crystal & space group & system & method & result \\
\hline
tetragonal InZnAu$_{4}$Y$_{2}$ & P4/mmm & 197Au Mössbauer parameters & r2SCAN & quadrupole splitting (Au) -0.10 mm/s \\
orthorhombic AlAuSc$_{2}$ & Amm2 & 197Au Mössbauer parameters & r2SCAN & quadrupole splitting (Au) 3.41 mm/s; field gradient Vzz (Au) 31.9 ×10²¹ V/m²; field gradient's asymmetry (Au) 0.20 \\
rhombohedral IrMgY$_{2}$O$_{6}$ & R3 & 193Ir Mössbauer parameters & r2SCAN & quadrupole splitting (Ir) -4.58 mm/s; field gradient Vzz (Ir) -29.6 ×10²¹ V/m²; field gradient's asymmetry (Ir) 0.12 \\
AuIrTe4 & P2/m & 197Au Mössbauer spectrum & r²SCAN+rVV10 & quadrupole splitting (Au) 2.84 mm/s; field gradient Vzz (Au) 26.5 ×10²¹ V/m²; field gradient's asymmetry (Au) 0.26 \\
HfZr2NiIr2Ga3 & Amm2 & 193Ir Mössbauer spectrum & r2SCAN & quadrupole splitting (Ir) 6.64 mm/s; field gradient Vzz (Ir) 43.1 ×10²¹ V/m²; field gradient's asymmetry (Ir) 0.04 \\
orthorhombic Au$_{2}$IrSr$_{6}$ & Pnnm & 197Au Mössbauer parameters & r2SCAN & quadrupole splitting (Au) 0.43 mm/s; field gradient Vzz (Au) 4.02 ×10²¹ V/m²; field gradient's asymmetry (Au) 0.19 \\
tetragonal Ir$_{2}$RhTi$_{3}$ & P4/mmm & 193Ir Mössbauer parameters & r2SCAN & quadrupole splitting (Ir) 0.61 mm/s; field gradient Vzz (Ir) 3.98 ×10²¹ V/m²; field gradient's asymmetry (Ir) 0.00 \\
Sr2NiIrZn6 & R-3m & 193Ir Mössbauer spectrum & r2SCAN & quadrupole splitting (Ir) 0.54 mm/s; field gradient Vzz (Ir) 3.49 ×10²¹ V/m²; field gradient's asymmetry (Ir) 0.03 \\
cubic InIr$_{3}$B & Pm$\bar{3}$m & 193Ir Mössbauer parameters & r2SCAN & quadrupole splitting (Ir) -2.07 mm/s; field gradient Vzz (Ir) -13.4 ×10²¹ V/m²; field gradient's asymmetry (Ir) 0.00 \\
rhombohedral Al$_{2}$IrBa & R3m & 193Ir Mössbauer parameters & r2SCAN & quadrupole splitting (Ir) 4.42 mm/s; field gradient Vzz (Ir) 28.7 ×10²¹ V/m²; field gradient's asymmetry (Ir) 0.00 \\
tetragonal Zn$_{8}$Au & I4/mmm & 197Au Mössbauer parameters & r2SCAN & quadrupole splitting (Au) 0.18 mm/s; field gradient Vzz (Au) 1.73 ×10²¹ V/m²; field gradient's asymmetry (Au) 0.00 \\
tetragonal Ir$_{2}$Mg$_{2}$La & I4/mmm & 193Ir Mössbauer parameters & r2SCAN & quadrupole splitting (Ir) -1.03 mm/s; field gradient Vzz (Ir) -6.66 ×10²¹ V/m²; field gradient's asymmetry (Ir) 0.00 \\
tetragonal AuPdSc & I4mm & 197Au Mössbauer parameters & r2SCAN & quadrupole splitting (Au) -1.91 mm/s; field gradient Vzz (Au) -18.0 ×10²¹ V/m²; field gradient's asymmetry (Au) 0.00 \\
La6IrAu2 & P21/c & 197Au Mössbauer spectrum & r2SCAN & quadrupole splitting (Au) -1.68 mm/s; field gradient Vzz (Au) -14.2 ×10²¹ V/m²; field gradient's asymmetry (Au) 0.85 \\
Sc2IrSi2 & C2/m & 193Ir Mössbauer spectrum & r2SCAN & quadrupole splitting (Ir) 2.10 mm/s; field gradient Vzz (Ir) 12.8 ×10²¹ V/m²; field gradient's asymmetry (Ir) 0.62 \\
PdIrBr6 & C2/m & 193Ir Mössbauer spectrum & r²SCAN+rVV10 & quadrupole splitting (Ir) 1.14 mm/s; field gradient Vzz (Ir) 6.41 ×10²¹ V/m²; field gradient's asymmetry (Ir) 0.98 \\